First-principles data

According to vdW-DF-cx, Ga$_4$N$_2$PSb (Cm) has a density of electronic states g(E) within roughly 0.2 eV on either side of the Fermi level of 0.140 states/eV per atom.
According to PET-OMAD-S (machine-learned potential), AlKSSe (P1) has an isotropic shear modulus μ (Hill approximation) of 7.80 GPa, a Hill-averaged Young's modulus of 20.22 GPa, a Γ-point frequency of the computational cell's topmost phonon branch of 486.5 cm^-1, an E − E(C2 ordering) of -1.774 meV/atom, a Poisson's ratio from the Hill-averaged bulk and shear moduli of 0.297 and an aggregate compressional wave velocity V$_P$ of 3.186 km s⁻¹.
According to r²SCAN+D3(BJ), C$_7$H$_5$Br$_2$NO$_2$ (P$\bar{1}$) has a distance from O to its farthest first-shell neighbor of 1.002 Å.
At the LDA level, Ba$_2$CoO$_6$P (Fm$\bar{3}$m) (ferromagnetic) shows a net magnetization of 0.40 μB per atom.
According to PBEsol, ordered W$_{0.75}$Mo$_{0.25}$O$_3$ (I4mm) has a theoretical minimum direct band gap of 0.345 eV.
According to PBEsol, LuSe$_4$Ta (P2/c) has an E$_{form}$ of -1.03 eV/atom.
According to r²SCAN+D4, C$_6$H$_8$P$_2$O$_4$S (P2$_1$/m) has an average volume per atom of 12.9 Å^3/atom.
According to PET-OMat-S (machine-learned potential), Ca$_2$NiO$_6$Pd (R3) has a bulk modulus B of 103 GPa.